Computed values

Calculations on Pd substituting for Pt in PtCuAl (P-3m1) (1 in 12) with HSE06 yield a ΔE_sub of 0.28 eV.
Calculations on Ti_{Y} (14-fold site) in MgY4Rh5 (#123) (site fraction 1/16) with r²SCAN yield a ΔE_sub of 0.39 eV.
With GGA-PBEsol, we obtain for Mo_{Al} in AlB2 (aluminum diboride) (#191) (site fraction 1/24) (remark: doubtful) a ΔE_sub of -1.02 eV.
Calculations on Ge_{Ga} in In2GaP3 (#31) (site fraction 1/4) with MS0 (remark: doubtful: it includes the strain energy of another functional's geometry) yield a ΔE_sub of 1.54 eV.
With MACE-MPA-0+D3(BJ) (machine-learned potential), we obtain for Eu substituting for La in La2YLuO6 (P21/c) (1 in 8) a ΔE_sub of 1.55 eV.
With GGA-PBEsol, we obtain for As_{Si} in LaPdSi (#194) (site fraction 1/8) a ΔE_sub of -1.03 eV.
With HSE06, we obtain for Al substituting for Zn (site 1 of 3) in MgZn3S4 (Cm) (1 in 12) (remark: doubtful: it includes the strain energy of another functional's geometry) a ΔE_sub of 1.53 eV.
With GAM, we obtain for Se_{Te} (7-fold site) in CuAu2Te4 (#12) (site fraction 1/16) (remark: doubtful: it includes the strain energy of another functional's geometry) a ΔE_sub of 0.03 eV.
With HSE06, we obtain for vanadium substituting for Nb in NbRh (#123) (site fraction 1/16) a ΔE_sub of 0.00 eV.
Calculations on Sb substituting for Si in Ta2Co3Si (P63/mmc) (1 in 6) with GGA-PBEsol yield a ΔE_sub of 2.16 eV.
Calculations on Ag_{Au} in La2AuGa7 (#115) (site fraction 1/4) with r²SCAN yield a ΔE_sub of 0.67 eV.
Calculations on Ga substituting for In in Pd3InSn2 (C2/m) (1 in 6) with GGA-PBEsol yield a ΔE_sub of -0.05 eV.
Calculations on Sb_{As} (site 4 of 4) in Al7P3As4 (#1) (site fraction 1/8) with HSE06 yield a ΔE_sub of 1.04 eV.
Calculations on Ti_{Zr} (15-fold site) in Zr5Ge3 (#193) (site fraction 1/20) with HSE06 yield a ΔE_sub of 0.72 eV.
With MACE-MPA-0 (machine-learned potential), we obtain for Pt_{Ag} (site 1 of 3) in Ag5In3 (#65) (site fraction 1/20) a ΔE_sub of -0.53 eV.
With AM05, we obtain for Mn_{Cu} in Ti3Cu2O (#213) (site fraction 1/8) (remark: doubtful: it includes the strain energy of another functional's geometry) a ΔE_sub of 0.47 eV.
Calculations on Au_{Al} in Mn2CoAl (#216) (site fraction 1/8) with mBEEF (remark: doubtful: it includes the strain energy of another functional's geometry) yield a ΔE_sub of 0.94 eV.
With LDA, we obtain for Se_{Ag} (site 1 of 2) in Ag3PS4 (silver thiophosphate) (#31) (site fraction 1/12) (remark: doubtful: it includes the strain energy of another functional's geometry) a ΔE_sub of 1.43 eV.
Calculations on Zn_{Pt} (site 4 of 4) in Pt9CuSn2 (#123) (site fraction 1/18) with rev-vdW-DF2 (remark: doubtful: it includes the strain energy of another functional's geometry) yield a ΔE_sub of -0.88 eV.
With r²SCAN, we obtain for Cd substituting for Ag in Ag2SnSSe2 (Cm) (1 in 12) (remark: doubtful) a ΔE_sub of -0.50 eV.
Calculations on As substituting for Se (site 2 of 2) in Ti3S4Se2 (P3m1) (1 in 8) with rVV10 yield a ΔE_sub of 1.49 eV.
With GGA-PBEsol, we obtain for Cu_{Zn} (site 2 of 2) in HZn2BO4 (#4) (site fraction 1/8) a ΔE_sub of 2.54 eV.
Calculations on Pb_{As} (site 2 of 2) in TaNb3As2P2 (#5) (site fraction 1/8) with vdW-DF3-opt2 (remark: doubtful: it includes the strain energy of another functional's geometry) yield a ΔE_sub of 3.37 eV.
Calculations on S_{Te} in Sb2Se2Te (#166) (site fraction 1/7) with optB88-vdW (remark: doubtful: it includes the strain energy of another functional's geometry) yield a ΔE_sub of -0.35 eV.
Calculations on N_{O} in LaTiO3 (lanthanum titanium trioxide) (#167) (site fraction 1/18) with HSE06 yield a ΔE_sub of 1.76 eV.
Calculations on Fe_{Mn} in G-phase MnAl12 (site fraction 1/4) with r2SCAN+rVV10 yield a ΔE_sub of 0.24 eV.
With PET-OMAD-S (machine-learned potential), we obtain for Ge_{Ga} in LaAuGa2 (#166) (site fraction 1/16) a ΔE_sub of -0.19 eV.
With r2SCAN+SOC, we obtain for Bi_{As} in AgAsS (#62) (site fraction 1/8) (remark: doubtful: it includes the strain energy of another functional's geometry) a ΔE_sub of 0.26 eV.
With TM, we obtain for vanadium substituting for Sn in Sr2SnO4 (strontium orthostannate) (#138) (site fraction 1/4) (remark: doubtful: it includes the strain energy of another functional's geometry) a ΔE_sub of -1.97 eV.
With GGA-PBEsol, we obtain for Sn_{Mg} in MgZr2N3 (#62) (site fraction 1/8) a ΔE_sub of 3.92 eV.
Calculations on Pb_{Bi} (3-fold site) in Bi4As3 (#166) (site fraction 1/16) with BEEF-vdW (remark: doubtful: it includes the strain energy of another functional's geometry) yield a ΔE_sub of -0.21 eV.
Calculations on As_{S} (site 2 of 3) in Sr2ZnS3 (#62) (site fraction 1/24) with HSE06 yield a ΔE_sub of 3.13 eV.